Calculated properties

formula  symmetry  case  functional  remark  work function φ [eV]
VMoSi  -  (10-10) film, about 12 Å thick (on the ordered crystal's own axes), with Zr for the outermost V  DFT-r2SCAN  -  4.40
YHfIr2  P4/mmm  (110)-oriented surface, 4.5 Å thick  DFT-r2SCAN  -  3.67
CaRuBN  P4/nmm  (100) surface, 3.6 Å film  DFT-PBEsol  -  3.22
V2Mo2Al3  R-3m  (0001)-oriented surface, 12.3 Å thick  DFT-HSE06  -  4.34
Ba2N  R-3m  (10-11)-oriented surface, 6.7 Å thick  DFT-HSE06  -  2.16
Mg4PtSi2  R-3m  (11-20) surface, 11.0 Å film  optB88-vdW  -  3.76
LaCuIn2  Cmcm  (001)-oriented surface, 10.9 Å thick  DFT-r2SCAN  -  4.07
Mn2Ge  P-62m  (10-10)-oriented surface, 11.1 Å thick  DFT-PBEsol  -  4.34
Hf3Ti2TaN6  C2/m  (010)-oriented surface, 14.0 Å thick  DFT-PBEsol  -  3.30
CeCoC2  Cc  (010)-oriented surface, 7.8 Å thick  DFT-PBEsol  -  3.13
Ag4In5  C2/m  (100)-oriented surface, 5.0 Å thick  v2-sregTM  -  4.10
BeSiSb2  I-42d  (110)-oriented surface, 6.1 Å thick  DFT-r2SCAN  doubtful  5.15